{"formula": "Rh substituted at the Ta position in non-crystalline Ta39Al14N47", "case": "average over sites", "xc": "RPBE on r2SCAN geometries", "remark": "not checked against measurements; a learned potential made the glass; some hops don't start from their lowest state; sites were chosen for an easy hop of the host's atom", "migration energy for exchange with a neighbouring Ta vacancy [eV]": 1.39}
{"formula": "Si substituted at the Ta position in non-crystalline TaC", "case": "average over sites", "xc": "PBEsol on r2SCAN geometries", "remark": "not checked against measurements; a learned potential made the glass; only 2 sites gave a value; sites were chosen for an easy hop of the host's atom", "migration energy for exchange with a neighbouring Ta vacancy [eV]": 0.38}
{"formula": "Rh on Ta's site in amorphous Ta4N5", "case": "mean over sites", "xc": "r²SCAN", "remark": "not checked against measurements; a learned potential made the glass; sites were chosen for an easy hop of the host's atom", "migration energy for exchange with a neighbouring Ta vacancy [eV]": 0.96}
{"formula": "In substituted at the Ta position in non-crystalline Ta4N5", "case": "average over sites", "xc": "RPBE on r2SCAN geometries", "remark": "not checked against measurements; a learned potential made the glass; only 1 site gave a value; sites were chosen for an easy hop of the host's atom", "migration energy for exchange with a neighbouring Ta vacancy [eV]": 0.74, "ΔE_a vs Ta self-diffusion, vacancy hop (barrier difference − binding) [eV]": -0.18}
{"formula": "Cu on Ta's site in amorphous Ta50Si20N30", "case": "mean over sites", "xc": "RPBE on r2SCAN geometries", "remark": "not checked against measurements; a learned potential made the glass; some hops end in hardly any well; sites were chosen for an easy hop of the host's atom", "migration energy for exchange with a neighbouring Ta vacancy [eV]": 0.39, "ΔE_a vs Ta self-diffusion, vacancy hop (barrier difference − binding) [eV]": -1.38}
{"formula": "Be substituted at the Ta position in non-crystalline TaN", "case": "average over sites", "xc": "PBEsol on r2SCAN geometries", "remark": "not checked against measurements; a learned potential made the glass; some hops don't start from their lowest state; some hops end in hardly any well; sites were chosen for an easy hop of the host's atom", "migration energy for exchange with a neighbouring Ta vacancy [eV]": 0.86}
{"formula": "Al substituted at the Ta position in non-crystalline Ta50N32O18", "case": "average over sites", "xc": "RPBE on r2SCAN geometries", "remark": "not checked against measurements; a learned potential made the glass; other atoms move most in some hops; some hops don't start from their lowest state; sites were chosen for an easy hop of the host's atom", "migration energy for exchange with a neighbouring Ta vacancy [eV]": 0.68, "ΔE_a vs Ta self-diffusion, vacancy hop (barrier difference − binding) [eV]": -1.11}
{"formula": "P on Ta's site in amorphous Ta2N", "case": "mean over sites", "xc": "RPBE on r2SCAN geometries", "remark": "not checked against measurements; a learned potential made the glass; only 2 sites gave a value; sites were chosen for an easy hop of the host's atom", "migration energy for exchange with a neighbouring Ta vacancy [eV]": 0.64}